Simulation summary

r²SCAN predicts that MgCd2ZnO4 [Imma] has a lattice contribution to the thermal conductivity along a at 300 K (Boltzmann transport, r2SCAN functional) of 5.26 W m⁻¹ K⁻¹, a lattice thermal conductivity along the b axis at 300 K (BTE, r2SCAN) of 5.00 W m⁻¹ K⁻¹, a lattice thermal conductivity along the c axis at 300 K (BTE, r2SCAN) of 4.76 W m⁻¹ K⁻¹, a phonon mean free path at 50% cumulative lattice thermal conductivity at 300 K (BTE, r2SCAN) of 41.1 nm, an isotopically pure average lattice thermal conductivity at 300 K (r2SCAN, BTE) of 5.04 W m⁻¹ K⁻¹ and a four-phonon scattering fraction for heat-carrying modes at 300 K from the Boltzmann transport equation with r2SCAN of 11.1 %. r²SCAN+rVV10 predicts that MnLiRbTe2 [I-4m2] (remark: without scattering by spins) has a lattice contribution to the thermal conductivity along a at 300 K (Boltzmann transport, r2SCAN functional) of 2.22 W m⁻¹ K⁻¹, a lattice thermal conductivity along the b axis at 300 K (BTE, r2SCAN) of 2.22 W m⁻¹ K⁻¹, a lattice thermal conductivity along the c axis at 300 K (BTE, r2SCAN) of 1.00 W m⁻¹ K⁻¹, an isotopically pure average lattice thermal conductivity at 300 K (r2SCAN, BTE) of 1.84 W m⁻¹ K⁻¹ and a κL along the highest-κ direction at 300 K (r2SCAN, BTE) of 2.22 W m⁻¹ K⁻¹. r²SCAN gives Be2GeSiAs4 [I-4] a lattice contribution to the thermal conductivity along a at 300 K (Boltzmann transport, r2SCAN functional) of 59.16 W m⁻¹ K⁻¹, a lattice thermal conductivity along the b axis at 300 K (BTE, r2SCAN) of 59.16 W m⁻¹ K⁻¹, a lattice thermal conductivity along the c axis at 300 K (BTE, r2SCAN) of 56.18 W m⁻¹ K⁻¹, a phonon mean free path at 50% cumulative lattice thermal conductivity at 300 K (BTE, r2SCAN) of 411.3 nm, an isotopically pure average lattice thermal conductivity at 300 K (r2SCAN, BTE) of 61.31 W m⁻¹ K⁻¹ and a four-phonon scattering fraction for heat-carrying modes at 300 K from the Boltzmann transport equation with r2SCAN of 6.0 %. r²SCAN predicts that zincblende BeSe has a lattice contribution to the thermal conductivity along a at 300 K (Boltzmann transport, r2SCAN functional) of 100.24 W m⁻¹ K⁻¹, a lattice thermal conductivity along the b axis at 300 K (BTE, r2SCAN) of 100.24 W m⁻¹ K⁻¹, a lattice thermal conductivity along the c axis at 300 K (BTE, r2SCAN) of 100.24 W m⁻¹ K⁻¹, a phonon mean free path at 50% cumulative lattice thermal conductivity at 300 K (BTE, r2SCAN) of 124.4 nm, an isotopically pure average lattice thermal conductivity at 300 K (r2SCAN, BTE) of 240.32 W m⁻¹ K⁻¹ and a four-phonon scattering fraction for heat-carrying modes at 300 K from the Boltzmann transport equation with r2SCAN of 7.8 %. r²SCAN+rVV10 predicts that stannite CdCu2SiTe4 has a lattice contribution to the thermal conductivity along a at 300 K (Boltzmann transport, r2SCAN functional) of 5.40 W m⁻¹ K⁻¹, a lattice thermal conductivity along the b axis at 300 K (BTE, r2SCAN) of 5.40 W m⁻¹ K⁻¹, a lattice thermal conductivity along the c axis at 300 K (BTE, r2SCAN) of 4.26 W m⁻¹ K⁻¹, a phonon mean free path at 50% cumulative lattice thermal conductivity at 300 K (BTE, r2SCAN) of 119.4 nm, an isotopically pure average lattice thermal conductivity at 300 K (r2SCAN, BTE) of 5.09 W m⁻¹ K⁻¹ and a four-phonon scattering fraction for heat-carrying modes at 300 K from the Boltzmann transport equation with r2SCAN of 17.9 %. r²SCAN gives AlYGeO5 [Pbam] a lattice contribution to the thermal conductivity along a at 300 K (Boltzmann transport, r2SCAN functional) of 9.25 W m⁻¹ K⁻¹, a lattice thermal conductivity along the b axis at 300 K (BTE, r2SCAN) of 11.21 W m⁻¹ K⁻¹, a lattice thermal conductivity along the c axis at 300 K (BTE, r2SCAN) of 12.22 W m⁻¹ K⁻¹, a phonon mean free path at 50% cumulative lattice thermal conductivity at 300 K (BTE, r2SCAN) of 68.5 nm, an isotopically pure average lattice thermal conductivity at 300 K (r2SCAN, BTE) of 11.03 W m⁻¹ K⁻¹ and a four-phonon scattering fraction for heat-carrying modes at 300 K from the Boltzmann transport equation with r2SCAN of 2.7 %. r²SCAN predicts that CoCaSrN2 [C2/m] (remark: without scattering by spins) has a lattice contribution to the thermal conductivity along a at 300 K (Boltzmann transport, r2SCAN functional) of 4.42 W m⁻¹ K⁻¹, a lattice thermal conductivity along the b axis at 300 K (BTE, r2SCAN) of 4.47 W m⁻¹ K⁻¹, a lattice thermal conductivity along the c axis at 300 K (BTE, r2SCAN) of 4.08 W m⁻¹ K⁻¹, an isotopically pure average lattice thermal conductivity at 300 K (r2SCAN, BTE) of 4.55 W m⁻¹ K⁻¹ and a κL along the highest-κ direction at 300 K (r2SCAN, BTE) of 5.17 W m⁻¹ K⁻¹. r²SCAN predicts that HgCu2SiSe3S [Cm] has a lattice contribution to the thermal conductivity along a at 300 K (Boltzmann transport, r2SCAN functional) of 1.43 W m⁻¹ K⁻¹, a lattice thermal conductivity along the b axis at 300 K (BTE, r2SCAN) of 1.37 W m⁻¹ K⁻¹, a lattice thermal conductivity along the c axis at 300 K (BTE, r2SCAN) of 1.20 W m⁻¹ K⁻¹, a phonon mean free path at 50% cumulative lattice thermal conductivity at 300 K (BTE, r2SCAN) of 56.9 nm, an isotopically pure average lattice thermal conductivity at 300 K (r2SCAN, BTE) of 1.31 W m⁻¹ K⁻¹ and a four-phonon scattering fraction for heat-carrying modes at 300 K from the Boltzmann transport equation with r2SCAN of 23.4 %. r²SCAN gives WY6O12 [R-3] a lattice contribution to the thermal conductivity along a at 300 K (Boltzmann transport, r2SCAN functional) of 4.06 W m⁻¹ K⁻¹, a lattice thermal conductivity along the b axis at 300 K (BTE, r2SCAN) of 4.06 W m⁻¹ K⁻¹, a lattice thermal conductivity along the c axis at 300 K (BTE, r2SCAN) of 5.41 W m⁻¹ K⁻¹, a phonon mean free path at 50% cumulative lattice thermal conductivity at 300 K (BTE, r2SCAN) of 41.8 nm, an isotopically pure average lattice thermal conductivity at 300 K (r2SCAN, BTE) of 4.51 W m⁻¹ K⁻¹ and a four-phonon scattering fraction for heat-carrying modes at 300 K from the Boltzmann transport equation with r2SCAN of 8.7 %. r²SCAN predicts that Cu2Sr4O7 [P21/c] has a lattice contribution to the thermal conductivity along a at 300 K (Boltzmann transport, r2SCAN functional) of 4.54 W m⁻¹ K⁻¹, a lattice thermal conductivity along the b axis at 300 K (BTE, r2SCAN) of 3.51 W m⁻¹ K⁻¹, a lattice thermal conductivity along the c axis at 300 K (BTE, r2SCAN) of 3.79 W m⁻¹ K⁻¹, a phonon mean free path at 50% cumulative lattice thermal conductivity at 300 K (BTE, r2SCAN) of 35.1 nm, an isotopically pure average lattice thermal conductivity at 300 K (r2SCAN, BTE) of 3.98 W m⁻¹ K⁻¹ and a four-phonon scattering fraction for heat-carrying modes at 300 K from the Boltzmann transport equation with r2SCAN of 6.4 %. r²SCAN gives MgZnSi2As4 [I-4] a lattice contribution to the thermal conductivity along a at 300 K (Boltzmann transport, r2SCAN functional) of 16.32 W m⁻¹ K⁻¹, a lattice thermal conductivity along the b axis at 300 K (BTE, r2SCAN) of 16.32 W m⁻¹ K⁻¹, a lattice thermal conductivity along the c axis at 300 K (BTE, r2SCAN) of 16.41 W m⁻¹ K⁻¹, a phonon mean free path at 50% cumulative lattice thermal conductivity at 300 K (BTE, r2SCAN) of 228.0 nm, an isotopically pure average lattice thermal conductivity at 300 K (r2SCAN, BTE) of 16.71 W m⁻¹ K⁻¹ and a four-phonon scattering fraction for heat-carrying modes at 300 K from the Boltzmann transport equation with r2SCAN of 9.6 %. r²SCAN predicts that YWN2 [Pnma] (remark: without scattering by electrons; metallic, and in good metals electrons carry most of the heat; the lattice part leaves out scattering by electrons, so may be too high) has a lattice contribution to the thermal conductivity along a at 300 K (Boltzmann transport, r2SCAN functional) of 17.79 W m⁻¹ K⁻¹, a lattice thermal conductivity along the b axis at 300 K (BTE, r2SCAN) of 34.59 W m⁻¹ K⁻¹, a lattice thermal conductivity along the c axis at 300 K (BTE, r2SCAN) of 16.99 W m⁻¹ K⁻¹, an isotopically pure average lattice thermal conductivity at 300 K (r2SCAN, BTE) of 23.58 W m⁻¹ K⁻¹ and a κL along the highest-κ direction at 300 K (r2SCAN, BTE) of 34.59 W m⁻¹ K⁻¹. r²SCAN+rVV10 gives SnCdAg2Te3S [Cm] a lattice contribution to the thermal conductivity along a at 300 K (Boltzmann transport, r2SCAN functional) of 0.78 W m⁻¹ K⁻¹, a lattice thermal conductivity along the b axis at 300 K (BTE, r2SCAN) of 0.70 W m⁻¹ K⁻¹, a lattice thermal conductivity along the c axis at 300 K (BTE, r2SCAN) of 0.64 W m⁻¹ K⁻¹, a phonon mean free path at 50% cumulative lattice thermal conductivity at 300 K (BTE, r2SCAN) of 22.5 nm, an isotopically pure average lattice thermal conductivity at 300 K (r2SCAN, BTE) of 0.68 W m⁻¹ K⁻¹ and a four-phonon contribution to the total scattering rate of heat-carrying phonons at 300 K (dispersion-corrected r2SCAN) of 29.9 %. r²SCAN gives wurtzite-derived Mg2PN3 a lattice contribution to the thermal conductivity along a at 300 K (Boltzmann transport, r2SCAN functional) of 22.46 W m⁻¹ K⁻¹, a lattice thermal conductivity along the b axis at 300 K (BTE, r2SCAN) of 28.59 W m⁻¹ K⁻¹, a lattice thermal conductivity along the c axis at 300 K (BTE, r2SCAN) of 31.35 W m⁻¹ K⁻¹, a phonon mean free path at 50% cumulative lattice thermal conductivity at 300 K (BTE, r2SCAN) of 100.2 nm, an isotopically pure average lattice thermal conductivity at 300 K (r2SCAN, BTE) of 28.17 W m⁻¹ K⁻¹ and a four-phonon scattering fraction for heat-carrying modes at 300 K from the Boltzmann transport equation with r2SCAN of 6.0 %. r²SCAN predicts that In2Si2O7 [P21/c] has a lattice contribution to the thermal conductivity along a at 300 K (Boltzmann transport, r2SCAN functional) of 7.52 W m⁻¹ K⁻¹, a lattice thermal conductivity along the b axis at 300 K (BTE, r2SCAN) of 6.24 W m⁻¹ K⁻¹, a lattice thermal conductivity along the c axis at 300 K (BTE, r2SCAN) of 6.51 W m⁻¹ K⁻¹, a phonon mean free path at 50% cumulative lattice thermal conductivity at 300 K (BTE, r2SCAN) of 48.7 nm, an isotopically pure average lattice thermal conductivity at 300 K (r2SCAN, BTE) of 6.84 W m⁻¹ K⁻¹ and a four-phonon scattering fraction for heat-carrying modes at 300 K from the Boltzmann transport equation with r2SCAN of 7.4 %. r²SCAN predicts that BaZn2Si2O7 [Cmcm] has a lattice contribution to the thermal conductivity along a at 300 K (Boltzmann transport, r2SCAN functional) of 3.37 W m⁻¹ K⁻¹, a lattice thermal conductivity along the b axis at 300 K (BTE, r2SCAN) of 1.98 W m⁻¹ K⁻¹, a lattice thermal conductivity along the c axis at 300 K (BTE, r2SCAN) of 2.93 W m⁻¹ K⁻¹, a phonon mean free path at 50% cumulative lattice thermal conductivity at 300 K (BTE, r2SCAN) of 25.6 nm, an isotopically pure average lattice thermal conductivity at 300 K (r2SCAN, BTE) of 2.78 W m⁻¹ K⁻¹ and a four-phonon scattering fraction for heat-carrying modes at 300 K from the Boltzmann transport equation with r2SCAN of 11.0 %.